DFT results

* wurtzite BeO, interstitial Li (Li<sub>i</sub>) diffusion, path: the lowest for long-range travel within one plane, charge +1: DFT-PBEsol (remark: not checked against measurements) lowest principal value of the elastic dipole difference, saddle point minus orientation-averaged ground state (positive = expansive) 0.4 eV, intermediate principal value of the saddle-point elastic dipole tensor relative to the orientation-averaged ground state (positive = expansive) 0.4 eV, ΔP<sub>max</sub>, largest principal elastic dipole of the transition state after subtracting the orientation-averaged ground-state dipole (positive for dilatation of the crystal) 14.6 eV
* cubic Y<sub>2</sub>O<sub>3</sub>, interstitial Ta (Ta<sub>i</sub>) diffusion, path: the lowest for long-range travel, charge +2: DFT-r2SCAN (remark: a change of spin could lower the barrier; the supercell may bias an open shell's anisotropy; not checked against measurements) lowest principal value of the elastic dipole difference, saddle point minus orientation-averaged ground state (positive = expansive) -12.6 eV, intermediate principal value of the saddle-point elastic dipole tensor relative to the orientation-averaged ground state (positive = expansive) -0.1 eV, ΔP<sub>max</sub>, largest principal elastic dipole of the transition state after subtracting the orientation-averaged ground-state dipole (positive for dilatation of the crystal) 14.3 eV
* cubic CaF<sub>2</sub>, interstitial Cl (Cl<sub>i</sub>) diffusion, path: the lowest for long-range travel, charge +1: DFT-r2SCAN (remark: not checked against measurements) lowest principal value of the elastic dipole difference, saddle point minus orientation-averaged ground state (positive = expansive) -5.6 eV, intermediate principal value of the saddle-point elastic dipole tensor relative to the orientation-averaged ground state (positive = expansive) -1.7 eV, ΔP<sub>max</sub>, largest principal elastic dipole of the transition state after subtracting the orientation-averaged ground-state dipole (positive for dilatation of the crystal) 1.0 eV
* hexagonal GeO<sub>2</sub>, interstitial Ni (Ni<sub>i</sub>) diffusion, path: the lowest for long-range travel along one line, charge +2: DFT-r2SCAN (remark: a rival form or path lies close; the supercell may bias an open shell's anisotropy; not checked against measurements) lowest principal value of the elastic dipole difference, saddle point minus orientation-averaged ground state (positive = expansive) -1.8 eV, intermediate principal value of the saddle-point elastic dipole tensor relative to the orientation-averaged ground state (positive = expansive) -1.5 eV, ΔP<sub>max</sub>, largest principal elastic dipole of the transition state after subtracting the orientation-averaged ground-state dipole (positive for dilatation of the crystal) 3.2 eV
* ZB GaAs, interstitial Pt (Pt<sub>i</sub>) diffusion, path: the lowest for long-range travel, charge 0: DFT-r2SCAN (remark: this method missed its lab check) lowest principal value of the elastic dipole difference, saddle point minus orientation-averaged ground state (positive = expansive) -2.9 eV, intermediate principal value of the saddle-point elastic dipole tensor relative to the orientation-averaged ground state (positive = expansive) -0.3 eV, ΔP<sub>max</sub>, largest principal elastic dipole of the transition state after subtracting the orientation-averaged ground-state dipole (positive for dilatation of the crystal) 1.1 eV
* sinoite (Si<sub>2</sub>N<sub>2</sub>O), interstitial Sb (Sb<sub>i</sub>) diffusion, path: the lowest for long-range travel along one line, charge -1: DFT-r2SCAN (remark: a rival form or path lies close; not checked against measurements) lowest principal value of the elastic dipole difference, saddle point minus orientation-averaged ground state (positive = expansive) -2.9 eV, intermediate principal value of the saddle-point elastic dipole tensor relative to the orientation-averaged ground state (positive = expansive) 4.1 eV, ΔP<sub>max</sub>, largest principal elastic dipole of the transition state after subtracting the orientation-averaged ground-state dipole (positive for dilatation of the crystal) 18.4 eV
* hexagonal close-packed Ti, diffusion of Ti-site Ta via Ti vacancies, path: the lowest for long-range travel: RPBE (remark: a rival form or path lies close; the same calculation in PBEsol missed its lab check) lowest principal value of the elastic dipole difference, saddle point minus orientation-averaged ground state (positive = expansive) -5.1 eV, intermediate principal value of the saddle-point elastic dipole tensor relative to the orientation-averaged ground state (positive = expansive) -4.2 eV, ΔP<sub>max</sub>, largest principal elastic dipole of the transition state after subtracting the orientation-averaged ground-state dipole (positive for dilatation of the crystal) 4.4 eV
* cubic BN, interstitial Fe (Fe<sub>i</sub>) diffusion, path: the lowest for long-range travel, charge 0: DFT-r2SCAN (remark: a rival form or path lies close; not checked against measurements) lowest principal value of the elastic dipole difference, saddle point minus orientation-averaged ground state (positive = expansive) -23.0 eV, intermediate principal value of the saddle-point elastic dipole tensor relative to the orientation-averaged ground state (positive = expansive) 8.3 eV, ΔP<sub>max</sub>, largest principal elastic dipole of the transition state after subtracting the orientation-averaged ground-state dipole (positive for dilatation of the crystal) 22.5 eV
* MgO [Fm-3m], S migration by the interstitial mechanism, path: the lowest for long-range travel, charge 0: DFT-r2SCAN (remark: a rival form or path lies close; not checked against measurements) lowest principal value of the elastic dipole difference, saddle point minus orientation-averaged ground state (positive = expansive) -10.1 eV, intermediate principal value of the saddle-point elastic dipole tensor relative to the orientation-averaged ground state (positive = expansive) -3.2 eV, ΔP<sub>max</sub>, largest principal elastic dipole of the transition state after subtracting the orientation-averaged ground-state dipole (positive for dilatation of the crystal) 13.0 eV